Simulation summary

[HSE06] interstitial H near the interface of Si3N4 on the polar faces of Al0.25Ga0.75N, in amorphous Si3N4, 0.1 Å from interface 2 with N-face Al0.25Ga0.75N(000-1), bonded to 1 N in charge state +1 and to 1 Si in charge state -1 (remark: one site in one model; this method missed its lab check): transition level above valence band of Al0.25Ga0.75N (+1/-1) = 3.18 eV, transition level below conduction band of Al0.25Ga0.75N (+1/-1) = 0.54 eV, transition level above valence band of amorphous Si3N4 (+1/-1) = 2.68 eV, transition level below conduction band of amorphous Si3N4 (+1/-1) = 1.76 eV
[r2SCAN] N vacancy near the interface of SiO2 deposited on the polar faces of Al0.25Ga0.75N, 0.7 Å into the Al0.25Ga0.75N from interface 2, the N face, (000-1), of Al0.25Ga0.75N against SiO2, at a site bonded to 1 Al + 2 Ga + 1 Si (remark: one site in one model; one charge is only metastable; the defect moves or rebonds away from this site; the same calculation in HSE06 missed its lab check): transition level above valence band of Al0.25Ga0.75N (+1/0) = 2.99 eV, transition level above valence band of Al0.25Ga0.75N (0/-1) = 3.33 eV